DFT results

crystal	system	theory	remark	excess activation energy of vacancy-mediated hopping over W's own (hop barrier difference less vacancy binding) [eV]
Si at an W site in a-W36Si14N50	averaged over the different sites	RPBE on r²SCAN geometries	not checked against measurements; a learned potential made the glass; some hops don't start from their lowest state; some hops end in hardly any well; sites were chosen for an easy hop of the host's atom	-0.57